DFT results

| compound | symmetry | functional | wavelength (dip in reflectance) [nm] | reflectance (dip in reflectance) [%] |
|---|---|---|---|---|
| HfZr4Ru5 | P4/mmm | r2SCAN meta-GGA | 460 | 48 |
| TaAu2Zn | #123 | r2SCAN meta-GGA | 430 | 41 |
| Sr2InSi2 | #65 | r2SCAN meta-GGA | 550 | 36 |
| HfZr6Ti2 | #191 | r2SCAN meta-GGA | 390 | 55 |
| Ca2Ir2Ge2C | #12 | r2SCAN meta-GGA | 520 | 38 |
| SnSbO4 | #109 | r2SCAN meta-GGA | 440 | 6 |
| Sr2AgSn | #225 | r2SCAN meta-GGA | 560 | 42 |
| YNi2Al5 | #139 | r2SCAN meta-GGA | 520 | 44 |